We ran r²SCAN+rVV10 on polar orthorhombic (Pca2_1) ZrO₂, Ge on 3.12% of cation sites, uncompensated O vacancies on 3.12% of O sites (at zero stress, single quasirandom Zr₃₁GeO₆₂ supercell without domain walls, tensor axes: 1 long axis, 3 along P (P = 0 in fluorite)) (remark: not checked against measurements) and found that its stiffness tensor element c11 is 346 GPa, its stiffness tensor element c22 is 350 GPa, its stiffness tensor element c33 is 339 GPa, its stiffness tensor element c23 is 116 GPa, its stiffness tensor element c13 is 104 GPa and its stiffness tensor element c12 is 136 GPa.
When polar orthorhombic (Pca21) ZrO2 with Be on 3.12% of the cation sites and compensating vacancies on 1.56% of the O sites ((001) film at -2% biaxial strain, one quasi-random Zr31BeO63 cell, single domain, axis 1 the long one and 3 along the polarization as counted from fluorite) is calculated with r²SCAN+rVV10 (remark: not checked against measurements), the stiffness tensor element c11 is 406 GPa, the stiffness tensor element c22 is 362 GPa, the stiffness tensor element c33 is 377 GPa, the stiffness tensor element c23 is 125 GPa, the stiffness tensor element c13 is 139 GPa and the stiffness tensor element c12 is 193 GPa.
When La-doped wurtzite AlN with La on 16.7% of cation sites ((0001) film, biaxial strain ε = +2%, one Al₄₀La₈N₄₈ quasirandom cell, no domain walls) is calculated with DFT-LDA (remark: not checked against measurements), the stiffness tensor element c11 is 259 GPa, the stiffness tensor element c12 is 114 GPa, the stiffness tensor element c13 is 105 GPa, the stiffness tensor element c33 is 267 GPa and the stiffness tensor element c44 is 82 GPa.
When polar orthorhombic (Pca21) HfO2 with In on 6.25% of the cation sites and Ta on 6.25% of the cation sites (stress-free, one quasi-random Hf28In2Ta2O64 cell, single domain, axis 1 the long one and 3 along the polarization as counted from fluorite) is calculated with r²SCAN+rVV10 (remark: not checked against measurements), the stiffness tensor element c11 is 390 GPa, the stiffness tensor element c22 is 411 GPa, the stiffness tensor element c33 is 399 GPa, the stiffness tensor element c23 is 135 GPa, the stiffness tensor element c13 is 113 GPa and the stiffness tensor element c12 is 153 GPa.
When polar orthorhombic (Pca21) HfO2 with La on 6.25% of the cation sites and compensating vacancies on 1.56% of the O sites ((001) film at -3% biaxial strain, one quasi-random Hf30La2O63 cell, single domain, axis 1 the long one and 3 along the polarization as counted from fluorite) is calculated with r²SCAN+rVV10 (remark: not checked against measurements), the stiffness tensor element c11 is 441 GPa, the stiffness tensor element c22 is 367 GPa, the stiffness tensor element c33 is 408 GPa, the stiffness tensor element c23 is 163 GPa, the stiffness tensor element c13 is 158 GPa and the stiffness tensor element c12 is 194 GPa.
We ran r2SCAN meta-GGA on ZrO₂:Gd (Pca2₁, 6.25% cation-site substitution, 1.56% of O sites vacant for charge balance) ((001) film with εxx = εyy = -3% in the film plane, one quasirandom Zr₃₀Gd₂O₆₃ supercell, monodomain, index 1 for the long axis, index 3 for the polarization direction relative to fluorite) (remark: not checked against measurements) and found that its stiffness tensor element c11 is 381 GPa, its stiffness tensor element c22 is 395 GPa, its stiffness tensor element c33 is 429 GPa, its stiffness tensor element c23 is 167 GPa, its stiffness tensor element c13 is 125 GPa and its stiffness tensor element c12 is 213 GPa.
We ran DFT-LDA on wurtzite GaN co-doped with Zn (8.33% of cation sites) and Sn (8.33% of cation sites) (zero pressure, one Ga₄₀Zn₄Sn₄N₄₈ SQS, single-domain state) (remark: not checked against measurements) and found that its stiffness tensor element c11 is 342 GPa, its stiffness tensor element c12 is 135 GPa, its stiffness tensor element c13 is 101 GPa, its stiffness tensor element c33 is 372 GPa and its stiffness tensor element c44 is 87 GPa.
We ran r2SCAN meta-GGA on Ge-substituted Pca2₁ Hf₀.₅Zr₀.₅O₂, 6.25% of cation sites ((111) film with εxx = εyy = -1% in the film plane, one quasirandom Hf₁₅Zr₁₅Ge₂O₆₄ supercell, monodomain, index 1 for the long axis, index 3 for the polarization direction relative to fluorite) (remark: not checked against measurements) and found that its stiffness tensor element c11 is 311 GPa, its stiffness tensor element c22 is 389 GPa, its stiffness tensor element c33 is 393 GPa, its stiffness tensor element c23 is 136 GPa, its stiffness tensor element c13 is 95 GPa and its stiffness tensor element c12 is 124 GPa.
When Pca2₁ HfO₂ (biaxially strained (-2%) (001) film, monodomain state, direction 1 the long axis and direction 3 the polar axis, with P measured from fluorite) is calculated with GGA-PBEsol (remark: not checked against measurements), the stiffness tensor element c11 is 464 GPa, the stiffness tensor element c22 is 410 GPa, the stiffness tensor element c33 is 424 GPa, the stiffness tensor element c23 is 153 GPa, the stiffness tensor element c13 is 147 GPa and the stiffness tensor element c12 is 203 GPa.
We ran r2SCAN meta-GGA on Fe-doped wurtzite AlN with Fe on 4.17% of cation sites (zero pressure, one Al₄₆Fe₂N₄₈ SQS, single-domain state) (remark: not checked against measurements) and found that its stiffness tensor element c11 is 399 GPa, its stiffness tensor element c12 is 138 GPa, its stiffness tensor element c13 is 108 GPa, its stiffness tensor element c33 is 377 GPa and its stiffness tensor element c44 is 119 GPa.
When N-doped Pca2₁ HfO₂ with N substituting on 6.25% of the anion sublattice and compensating O vacancies on 3.12% of O sites (stress-free Hf₃₂O₅₈N₄ cell, monodomain, 1 = long axis, 3 = polarization direction with fluorite as the nonpolar reference) is calculated with DFT-LDA (remark: not checked against measurements), the stiffness tensor element c11 is 388 GPa, the stiffness tensor element c22 is 440 GPa, the stiffness tensor element c33 is 432 GPa, the stiffness tensor element c23 is 152 GPa, the stiffness tensor element c13 is 126 GPa and the stiffness tensor element c12 is 163 GPa.
We ran GGA-PBEsol on polar orthorhombic (Pca21) Hf0.5Zr0.5O2 with Zn on 3.12% of the cation sites and compensating vacancies on 1.56% of the O sites ((111) film at 0% biaxial strain, one quasi-random Zr16Hf15ZnO63 cell, single domain, axis 1 the long one and 3 along the polarization as counted from fluorite) (remark: not checked against measurements) and found that its stiffness tensor element c11 is 350 GPa, its stiffness tensor element c22 is 369 GPa, its stiffness tensor element c33 is 368 GPa, its stiffness tensor element c23 is 125 GPa, its stiffness tensor element c13 is 110 GPa and its stiffness tensor element c12 is 136 GPa.
We ran r²SCAN+rVV10 on Y-doped wurtzite GaN with Y on 33.3% of cation sites ((0001) film, biaxial strain ε = 0%, one Ga₃₂Y₁₆N₄₈ quasirandom cell, no domain walls) (remark: not checked against measurements) and found that its stiffness tensor element c11 is 234 GPa, its stiffness tensor element c12 is 129 GPa, its stiffness tensor element c13 is 118 GPa, its stiffness tensor element c33 is 216 GPa and its stiffness tensor element c44 is 62 GPa.
When La-doped wurtzite Al₀.₇₅Sc₀.₂₅N with La on 16.7% of cation sites ((0001) film, biaxial strain ε = +3%, one Al₂₈Sc₁₂La₈N₄₈ quasirandom cell, no domain walls) is calculated with GGA-PBEsol (remark: not checked against measurements), the stiffness tensor element c11 is 195 GPa, the stiffness tensor element c12 is 112 GPa, the stiffness tensor element c13 is 111 GPa, the stiffness tensor element c33 is 149 GPa and the stiffness tensor element c44 is 78 GPa.
When Hf-doped wurtzite AlN with Hf on 12.5% of cation sites and charge-compensating vacancies on 4.17% of cation sites (zero pressure, one Al₄₀Hf₆N₄₈ SQS, single-domain state) is calculated with HSE06 hybrid DFT (remark: not checked against measurements), the stiffness tensor element c11 is 340 GPa, the stiffness tensor element c12 is 141 GPa, the stiffness tensor element c13 is 115 GPa, the stiffness tensor element c33 is 257 GPa and the stiffness tensor element c44 is 109 GPa.
When Pca2₁ ZrO₂ (biaxially strained (-1%) (011) film, monodomain state, direction 1 the long axis and direction 3 the polar axis, with P measured from fluorite) is calculated with GGA-PBEsol (remark: not checked against measurements), the stiffness tensor element c11 is 398 GPa, the stiffness tensor element c22 is 391 GPa, the stiffness tensor element c33 is 371 GPa, the stiffness tensor element c23 is 133 GPa, the stiffness tensor element c13 is 126 GPa and the stiffness tensor element c12 is 164 GPa.